Computed values

## Si-doped polar orthorhombic (Pca2_1) HfO2 with Si on 3.12% of the cation sites and uncompensated vacancies on 3.12% of the O sites, at zero stress, single quasirandom Hf31SiO62 supercell without domain walls, tensor axes: 1 long axis, 3 along P (P = 0 in fluorite)
HSE06 results
remark: not checked against measurements
piezoelectric tensor component e33: -1.44 C m⁻²
piezoelectric tensor component e31: -1.62 C m⁻²
piezoelectric tensor component e32: -1.10 C m⁻²
piezoelectric tensor component e15: -0.27 C m⁻²
piezoelectric tensor component e24: 0.81 C m⁻²